DFT results

The (110) surface of Zn2OS in I-42d (ending in Zn over OS, from the bulk band edges) was studied in r²SCAN, where its electron affinity equals 4.5 eV.

Within HSE, the (010) surface plane of Sr2VO(AsO4)2 in No. 9 (2 O termination above Sr and As, from the bulk band edges) is found to have an electron affinity of 3.7 eV.

Experiment gives Al2O3 (phase not stated) an electron affinity of 1.92 eV. The (0001) surface plane of sapphire (Al2O3) (Al termination above 3 O, from the bulk band edges) was studied in HSE, where its electron affinity equals -0.7 eV.

Within r²SCAN, the (010) surface of orthorhombic ZnSb in Pbca (ending in Zn over Sb, from the bulk band edges) is found to have an electron affinity of 4.1 eV.

Within r²SCAN, the (11-23) surface of ilmenite-type ZnSiO3 in R-3 (ending in Zn over 2 O, from the bulk band edges) is found to have an electron affinity of 2.2 eV.

Measurements on Sn2S3 (Pnma) find an electron affinity of 3.56 eV (single crystal, 300 K, XPS and IPES). Within r2SCAN+rVV10, the (001) surface plane of Sn2S3 in No. 11 (S termination above Sn, from the bulk band edges) is found to have an electron affinity of 5.1 eV.

The (10-1) surface plane of BaCrSeO6 in No. 5 (O termination above BaCrSeO3, from the bulk band edges) was studied in HSE, where its electron affinity equals 3.8 eV.

Within r²SCAN, the (101) surface plane of Ba2IrO5 in No. 62 (2 O termination above Ba, from the bulk band edges) is found to have an electron affinity of 3.5 eV.

Within r²SCAN, the (100) surface plane of AgScCr2O8 in No. 119 (O termination above O and AgScCr2O4, from the bulk band edges) is found to have an electron affinity of 5.8 eV.

The (0001) surface plane of Mg2Ga2Se3S2 in No. 164 (Se termination above Ga, from the bulk band edges) was studied in r2SCAN+rVV10, where its electron affinity equals 4.0 eV.

The (001) surface plane of CuAu-I ordered InGaAs2 (a half layer of In termination above As, from the bulk band edges) was studied in HSE, where its electron affinity equals 3.9 eV.

Within HSE, the (311) surface plane of half-Heusler ScPtSb (a half layer of Sc termination above Sb, from the bulk band edges) is found to have an electron affinity of 2.6 eV.

The (001) surface plane of Gd3(BO3)S3 in No. 2 (S termination above S and Gd, from the bulk band edges) was studied in r²SCAN, where its electron affinity equals 4.7 eV.

Experiment gives PbSe (Fm-3m) an electron affinity of 4.2 eV. The (111) surface plane of B1 PbSe (a half layer of Pb termination above Se, from the bulk band edges) was studied in HSE, where its electron affinity equals 3.3 eV.

The (110) surface plane of cubic YOF in No. 216 (YOF termination above YOF, from the bulk band edges) was studied in HSE, where its electron affinity equals -0.9 eV.

The (10-11) surface of Cs3Y2Br9 in R-3c (ending in Br (out of CsBr2) over Br, CsBr (out of CsBr2) and Y, from the bulk band edges) was studied in r2SCAN+rVV10, where its electron affinity equals 2.9 eV.